Simulation summary

bare NiAl(110), surface Ni atom (bonded to 6 Al and 4 Ni, and to 2 C of the adsorbate; 0.1 Å above the adsorbate-free surface's top heavy atom) beside intact adsorbed C2H4, coverage 1.08 per nm² by r²SCAN ΔSCF on r²SCAN+rVV10 geometries (remark: its lab check passed, but had no case like this) → Ni 2p3/2 binding energy (referenced to the Fermi level, calibrated to one measured line) 853.15 eV, E_B(Ni 2p3/2) − E_B(substrate Ni 2p3/2) 0.28 eV, Ni 2p3/2 BE shift from the substrate line (initial-state part only) 0.35 eV, Ni 2p3/2 XPS shift due to final-state effects, measured from the substrate's own peak -0.07 eV
bare NiSi (010) substrate (Pnma axes, b < a, c), surface Ni atom (bonded to 5 Si, and to Si of the adsorbate; 1.4 Å below the adsorbate-free surface's top heavy atom) beside reacted SiH2 (split into SiH (on Ni and Si) and H (on Ni)), coverage 0.89 per nm² by PBEsol ΔSCF on r²SCAN+rVV10 geometries (remark: its lab check passed, but had no case like this; the thin slab distorts; the surface is metastable, as it has a lower form; its calibration, in a metal, may not carry over; other products may be lower) → Ni 2p3/2 binding energy (referenced to the Fermi level, calibrated to one measured line) 853.39 eV